Task: estimate the LDA result for Nb4Se3S5 (space group Cm) (remark: doubtful: it includes the strain energy of another functional's geometry).
Answer: energy of formation -1.07 eV per atom

Task: estimate the r2SCAN result for InCa2SbO6 (space group C2/m, #12).
Answer: energy of formation -2.41 eV per atom